Calculated properties

Crystal; Space group; Theory; Result
Y2PtAu; P21/m; DFT (r2SCAN); "average Y Bader charge 1.74 e; average Pt Bader charge -1.92 e; average Au Bader charge -1.57 e"
Ca₂RhIn; Cm; r2SCAN+rVV10; "shear modulus G 11.4 GPa; Young's modulus E 29.9 GPa; ν 0.32; mass density 4.70 g cm⁻³; inverse volume compressibility 9.4 GPa; A^U 13"
Ca2Zn15Al2; R-3m; DFT (r2SCAN); resistivity × MFP, worst axis 19.9 ×10⁻¹⁶ Ω m²
Ti₂PtGa; P4/mmm; DFT (r2SCAN); "shear modulus G 55.1 GPa; Young's modulus E 148 GPa; ν 0.35; mass density 9.64 g cm⁻³; inverse volume compressibility 160 GPa; A^U 2.0"
Co₃Ir; Pmmm; DFT (r2SCAN); "magnitude of the spin contribution to the cobalt magnetic moment in the presence of SOC 2.07 μ_B; magnitude of the spin contribution to the iridium magnetic moment in the presence of SOC 0.81 μ_B; net spin moment with SOC 6.73 μB per formula unit"
Na2CaUO4; P2/m; r2SCAN+U; net magnetic moment μ 0.25 μB/atom
Sc₂Rh₅GeSi₂; P4/mbm; DFT (r2SCAN); "average atomic basin volume of scandium from Bader analysis 10.3 Å^3; average atomic basin volume of rhodium from Bader analysis 18.6 Å^3; average atomic basin volume of germanium from Bader analysis 15.3 Å^3; average atomic basin volume of silicon from Bader analysis 10.4 Å^3"
Hg₄MnTe₅; I-4; r2SCAN+rVV10 shifted to the HSE06 gap; "refractive index in the long-wavelength limit 3.30; clamped-ion dielectric permittivity ε(∞) 10.9; real part of the complex refractive index at 589 nm 3.83; birefringence in the long-wavelength limit 0.005; birefringence at 589 nm 0.004; E_onset (direct absorption, α = 1/μm) 0.72 eV"
Ba2LaPd9; R-3m; DFT (r2SCAN); "unscreened intraband plasma energy 2.27 eV; minimum Drude plasma frequency over polarization directions 1.70 eV; energy of the lowest-lying plasmon 8.95 eV; α_s (opaque sample) 46 %; VLT (10 nm film) 23 %; width of the photon-energy range with hyperbolic dispersion 0.00 eV"
ordered Ba₃.₅Ca₀.₅IrO₆; R32; DFT (r2SCAN); "barium 5p occupation number per atom 5.8; occupied Ba 5p band center relative to the valence band maximum -12.27 eV; iridium 5d occupation number per atom 6.7; occupied Ir 5d band center relative to the valence band maximum -3.41 eV; oxygen 2p occupation number per atom 5.1; occupied O 2p band center relative to the valence band maximum -3.15 eV"
Al₂AmSi₂O₈; P-3c1; DFT (r2SCAN); magnetization 0.45 T
LaCu₉Al₂; I4₁/amd; DFT (r2SCAN); "Al NQCC (absolute value) 4.77 MHz; max. NQR freq. (Al) 1.29 MHz"
HfZrMoAu; P4mm; DFT (r2SCAN); "Hf 5d contribution to N(E_F) in states per eV per Hf atom 0.68; Zr 4d contribution to N(E_F) in states per eV per Zr atom 0.73; Mo 4d contribution to N(E_F) in states per eV per Mo atom 0.81; Au 5d contribution to N(E_F) in states per eV per Au atom 0.13"
BaIn₂Sn₂; I4/mmm; DFT (r2SCAN); ⟨ε_2^inter⟩ (800–2500 nm) 28
RaLaMgRuO₆; I-4; DFT (r2SCAN); "calculated min. direct gap 1.32 eV; calculated fundamental gap including spin–orbit effects 1.20 eV"
CaZr2F10; C2/c; DFT (r2SCAN); "zirconium 4d occupation number per atom 1.5; occupied Zr 4d band center relative to the valence band maximum -2.81 eV; fluorine 2p occupation number per atom 5.6; occupied F 2p band center relative to the valence band maximum -1.61 eV"
YHfGe₄; Amm2; DFT (r2SCAN); "yttrium 4d occupation number per atom 2.2; occupied Y 4d band centre relative to E_F -2.57 eV; hafnium 5d occupation number per atom 3.2; occupied Hf 5d band centre relative to E_F -2.74 eV; germanium 4s occupation number per atom 1.4; occupied Ge 4s band centre relative to E_F -8.57 eV"
LiAg₂US₄; P2/m; DFT (r2SCAN); "nearest-neighbour bond length d(Li–S) 2.54 Å; nearest-neighbour bond length d(U–S) 2.55 Å; nearest-neighbour bond length d(Ag–S) 2.62 Å"
Sr₂Pt₃AlSi₄; P-4m2; DFT (r2SCAN); calculated fundamental gap including spin–orbit effects 0.00 eV
FeCo7Ni4; P-1; DFT (r2SCAN); "nearest-neighbour bond length d(Co–Ni) 2.39 Å; closest Co–Co contact distance 2.41 Å; nearest-neighbour bond length d(Fe–Co) 2.41 Å; nearest-neighbour bond length d(Fe–Ni) 2.41 Å"
NaZnMoF₆; P-31c; r2SCAN+U shifted to the HSE06 gap; "ordinary-ray index of refraction at a wavelength of 589 nm 1.55; n_c(589 nm) 1.51"
K2SnF8; C2/m; r2SCAN shifted to the HSE06 gap; "E_onset (direct absorption, α = 1/μm) 6.19 eV; calculated E_onset − E_g 0.04 eV; E_onset (direct absorption, α = 10/μm) 6.23 eV; α_direct at λ = 589 nm 0.00 per μm; ideal solar cell efficiency for a 0.5 μm thick absorber with direct absorption only 0.0 %"
K₂LiNbO₄; P2₁/c; DFT (r2SCAN); electron effective mass m* 0.61 m0
Ca₄AgZn₃; Pmm2; DFT (r2SCAN); incompressibility 36 GPa
TaWIr₆; P-6m2; DFT (r2SCAN); incompressibility 366 GPa
CuCoF₄; I4/mcm; r2SCAN+U shifted to the HSE06 gap; "refractive index in the long-wavelength limit 1.57; clamped-ion dielectric permittivity ε(∞) 2.47; real part of the complex refractive index at 589 nm 1.58; birefringence in the long-wavelength limit 0.029; birefringence at 589 nm 0.032; Abbe number (ν_d) 71"
Y₄Fe₃B₆; C2/m; DFT (r2SCAN); "Drude plasma frequency 1.39 eV; square root of the mean-square Fermi velocity 1.91 ×10⁵ m/s; ρ_0 × λ 51.6 ×10⁻¹⁶ Ω m²; lowest plasma frequency ω_p 1.22 eV; largest principal value of ω_p 1.64 eV; product of bulk resistivity and mean free path (ρ_0λ) along the optimal axis 37.1 ×10⁻¹⁶ Ω m²"
TiNbNi2; P4/mmm; DFT (r2SCAN); "average Ti Bader charge 1.37 e; average Nb Bader charge 0.82 e; average Ni Bader charge -1.09 e"
Ti₃Pd₄Sb₄; Pm; DFT (r2SCAN); mean atomic volume 19.4 A^3/atom
LiY₄Ru₃; P4/mmm; DFT (r2SCAN); "interband contribution to ε_2 at 0.5 eV 49; interband contribution to ε_2 at 0.75 eV 35; interband contribution to ε_2 at 1 eV 24; interband contribution to ε_2 at 1.25 eV 21; interband contribution to ε_2 at 1.5 eV 22; interband contribution to ε_2 at 2 eV 18"
ordered Zr₂Sn₀.₅Si₀.₅; P4/mcc; DFT (r2SCAN); calculated fundamental gap including spin–orbit effects 0.00 eV
NaZn(BH₄)₃; P2₁/c; DFT (r2SCAN); mean atomic volume 9.5 A^3/atom